With evGW0@r²SCAN, we obtain for Cs2H2Te [C2/c, No. 15] a calculated smallest direct gap of 4.751 eV. Calculations on LiIn5S4Se4 [P-42m] (+1% uniaxial strain along [110]) with DFT-PBEsol yield a calculated smallest direct gap of 1.036 eV. Calculations on GeHf2O8Si [I-4, No. 82] ((001) biaxial strain, ε∥ = +1.5%, ε⊥ = 0) with HSE06@PBE yield a calculated smallest direct gap of 6.467 eV. With evGW0@r²SCAN, we obtain for Br3InK [R3, No. 146] a calculated smallest direct gap of 4.066 eV.